Within DFT (PBE), tetragonal gold (Au) in No. 139 is found to have a basal-plane resistivity scaling figure of merit (ρ$_{0λ}$) of 8.696 10⁻¹⁶ Ω m² and a c-axis resistivity scaling figure of merit (ρ$_{0λ}$) of 8.761 10⁻¹⁶ Ω m². hcp Hf in P63/mmc was studied in r2SCAN meta-GGA, where its bulk resistivity at room temperature equals 27.4 uOhm cm. In the lab, it shows a resistivity of 35.5 μΩ cm (hcp). rock-salt SrS in Fm-3m (+3.6% uniaxial strain along [111]) was studied in DFT (PBEsol), where its lowest zone-center optical phonon frequency (negative if imaginary) equals 176.6 cm-1, its isotropic average of the lattice thermal conductivity tensor at 300 K equals 10.48 W m-1 K-1, its κ$_L$ (⊥ c, 300 K) equals 10.54 W m-1 K-1, its κ$_{ph}$ ∥ c at 300 K equals 10.36 W m-1 K-1 and its average lattice thermal conductivity of the isotopically pure crystal at 300 K equals 10.55 W m-1 K-1. tetragonal TiAgAl$_2$ in No. 123 was studied in DFT-LDA, where its formation energy per atom equals -0.35 eV/atom. Within DFT (PBEsol), hexagonal tantalum(IV) carbide (TaC) in No. 187 (on the lattice of WC) is found to have a mean distance to the closest neighbouring atom of 2.193 angstrom and an average distance from the Ta site to its 6 nearest neighbors of 2.193 angstrom. hexagonal TaMoN$_2$ in No. 187 was studied in DFT (PBE), where its N(E) within ~0.2 eV of E$_F$ equals 0.385 states/eV per atom. Within mBJ, zinc-blende indium monophosphide is found to have a hole effective mass (harmonic mean over directions) of 0.245 m_e. In experiments on InP (F-43m), the hole mass is 0.56 m_e (300 K). Within DFT (PBE), rhombohedral magnesium germanium nitride (MgGeN$_2$) in No. 160 (-1.5% biaxial strain in the (0001) plane) is found to have a strain energy of 5.758 meV atom⁻¹ and an average in-plane stress (tensile positive) of -4.985 GPa.